tantalum niobium nitride TaNbN2 [P-3m1, no. 164], -0.75% biaxial strain in the (11-20) plane by GGA-PBEsol => average volume per atom 10.5 Å^3/atom
HgZn3S2Se2 [R3m, no. 160], -1% biaxial strain in the (0001) plane by MACE-MPA-0 (machine-learned potential) => average volume per atom 23.1 Å^3/atom
perovskite rubidium calcium hydride, +2.4% biaxial strain in the (001) plane, other dimensions held by G0W0+BSE => lowest direct exciton binding energy 0.709 eV, excitation energy of the lowest-lying bright excitonic state 5.156 eV, n(589 nm) with excitonic effects 1.814
Ca2LaSbO6 [P2_1/c, no. 14] by GGA-PBEsol => average volume per atom 13.9 Å^3/atom